DFT results

Q: What does rev-vdW-DF2 give for NaLaLiInCl6 (space group R3) (remark: doubtful: the cell and its end members may not have kept one structure)?
A: The ΔE$_{mix}$ vs. R3 NaLaIn$_2$Cl$_6$ and R3 NaLaLi$_2$Cl$_6$ is 28.84 meV/atom.